First-principles data

Hf3TaC4 (R-3m) was studied in DFT-r2SCAN, where its R(450 nm) equals 38 %, its R(550 nm) equals 39 %, its R(633 nm) equals 36 % and its R(650 nm) equals 35 %. Within r²SCAN+rVV10, Tl2U2TiSe6 (C2/m) is found to have a U spin moment magnitude (with SOC) of 2.14 μ_B, a Ti spin moment magnitude (with SOC) of 0.95 μ_B and a net spin magnetic moment including spin–orbit interaction of 5.77 μB per formula unit. Within r²SCAN+rVV10, LaMnSb3 (Pbcm) is found to have a Mn magnetic moment of 3.64 μ_B. Within DFT-r2SCAN, Gd5Sn3O (I4/mcm) is found to have a saturation magnetisation μ_0M_s of 1.86 T and a spin polarization ratio at the Fermi level of 98 %. Within DFT-r2SCAN, La2Zn5In (Cmcm) is found to have a plasma frequency ωp of 2.60 eV, a r.m.s. Fermi speed of 3.47 ×10⁵ m/s, a bulk resistivity × electron mean free path of 27.4 ×10⁻¹⁶ Ω m², a lowest plasma frequency ωp of 2.24 eV, a max. plasma freq. of 2.92 eV and a ρλ product along the best axis of 22.9 ×10⁻¹⁶ Ω m². Within r²SCAN+U, Fr2NpO3 (Cmc2_1) is found to have a Vzz(Fr) of 10.5 ×10²¹ V/m² and a francium electric field gradient (EFG) asymmetry parameter of 0.58. Fe2Rh9Ir (P4/mmm) was studied in DFT-r2SCAN, where its V/N equals 13.6 A^3/atom. Ti3SCl7 (P3) was studied in DFT-HSE06, where its maximum absolute local magnetic moment on Ti (atomic-sphere integration) equals 0.81 μ_B.